Simulation summary

## (101) surface of α-cristobalite SiO₂ with 4.9 Q³ silanols/nm², band of the bend of OH bonded to Si (mixed with the bend of CH bonded to two C and Ru; 2 modes per cell) at the reacting site after the step O-H* + Ru(EtCp)(dmpd) → O-Ru(EtCp)* + Hdmpd (dmpd = 2,4-dimethylpentadienyl), A_cell = 1.6 nm²
r²SCAN+rVV10 results
remark: not checked against measurements; the product may have lower forms
IR intensity per cell from the dynamic dipole normal to the surface: 34 km/mol

## clean Si(001)-(2×1) surface, band of the Si-H stretch of SiH bonded to three Si (one mode per cell) at the reacting site after the step Ge2H6(g) → Ge2H5* + H* (at neighbouring atoms of two dimers in one row (bare Si and bare Si)), A_cell = 2.4 nm²
rev-vdW-DF2 results
remark: not checked against measurements; the product may have lower forms
IR intensity per cell from the dynamic dipole normal to the surface: 9.8 km/mol